DFT results

At the r2SCAN+rVV10//rev-vdW-DF2 level, Ru(CH$_{2}$C(CH)CH$_{2}$) on the Ru(10$\bar{1}$5) surface (remark: the same calculation in rev-vdW-DF2 missed its lab check) shows a formation energy referenced to solid Ru and gas-phase CH$_{4}$ and H$_{2}$ of 3.05 eV.